Computed values

According to r2SCAN+rVV10, the reaction O-GeMe3* + H → O-GeMe2* + CH4 (ligand's removal by a hydrogen atom; following O-H* + GeMe4 → O-GeMe3* + CH4; the grafted Ge is bonded to one O of the surface) on α-cristobalite SiO$_2$(101) surface with 4.9 single silanol groups/nm² (simulation cell of area 1.63 nm²) has a TS bond length of the new H-C bond of 1.50 angstrom, a TS bond length of the scissile Ge-C bond of 2.21 angstrom and an imaginary wavenumber of the transition state (lower limit) of 996 cm^-1.